Calculated properties

Ca2Al2Se5 (space group #164)
functional: r²SCAN+rVV10
average on-site force constant of Ca: 102 N/m
average on-site force constant of Al: 151 N/m
average on-site force constant of Se: 112 N/m

Sb2F7 (space group #11)
functional: r²SCAN+rVV10
average on-site force constant of Sb: 422 N/m
average on-site force constant of F: 131 N/m

ScSe2 (space group #12)
functional: r2SCAN
average on-site force constant of Sc: 111 N/m
average on-site force constant of Se: 108 N/m

monoclinic calcium pyroniobate
functional: r2SCAN
average on-site force constant of Ca: 115 N/m
average on-site force constant of Nb: 528 N/m
average on-site force constant of O: 209 N/m

Ru2SbAs3 (space group Pm)
functional: r2SCAN
average on-site force constant of Ru: 259 N/m
average on-site force constant of Sb: 223 N/m
average on-site force constant of As: 189 N/m

MnGa2TeO8 (space group Cmmm)
functional: r²SCAN+U
average on-site force constant of Mn: 450 N/m
average on-site force constant of Ga: 269 N/m
average on-site force constant of Te: 715 N/m
average on-site force constant of O: 261 N/m

AuTaS2 (space group #187)
functional: r2SCAN
average on-site force constant of Au: 99 N/m
average on-site force constant of Ta: 347 N/m
average on-site force constant of S: 240 N/m

AlSiP (space group #156)
functional: r2SCAN
average on-site force constant of Al: 178 N/m
average on-site force constant of Si: 212 N/m
average on-site force constant of P: 202 N/m